DFT results

When SrHfO3 perovskite (1 W_Hf + 1 Sr vacancy per 8 f.u.) (relaxed to zero stress, lowest-energy configuration sampled, SG P1) is calculated with r2SCAN+rVV10 (remark: not checked against measurements), the avg. bond distance for Sr is 2.706 Å, the minimum bond length around Sr is 2.467 Å, the ECoN(Sr) is 9, the maximum displacement d_max of Sr from its ideal site is 0.19 Å, the avg. bond distance for Hf is 2.070 Å and the minimum bond length around Hf is 2.027 Å.